Si0.5Ge0.5(100)-(2×1), with one H on each dimer atom, then modified (added HF: 2.4 per nm²), recoil ejection of F from the surface, kick along the outward normal to the F atom, which has 1 F-Si bond to the surface and is outermost, 1.22 nm² cell at 0 K; r²SCAN molecular dynamics (remark: not checked against measurements); estimated kinetic energy of outward center-of-mass motion of escaped F3Si for a recoil of 6.31 eV 0.30 eV; estimated kinetic energy of outward center-of-mass motion of escaped F3Si for a recoil of 7.817 eV 0.77 eV; estimated kinetic energy of outward center-of-mass motion of escaped F3Si for a recoil of 8.7 eV 0.49 eV; outward E_kin of F after escape (estimate for 9.178 eV recoil) 0.09 eV; outward E_kin of F after escape (estimate for 9.683 eV recoil) 0.98 eV